the dissociation of adsorbed Ni(CH2CHCH2)2 into adsorbed Ni(CH2CHCH2) and CH2CHCH2 on Si-terminated NiSi2(111) with 5.2 preadsorbed I atoms per nm² (1.15 nm² surface supercell) was studied in rev-vdW-DF2, where its Ni-C distance in the transition state (breaking bond) equals 2.75 Å, its magnitude of the transition state's imaginary frequency (rigid slab) equals 57 cm-1, its net Bader charge on the adsorbate in the transition state equals -1.08 e and its zero-point correction to the forward barrier equals -0.04 eV.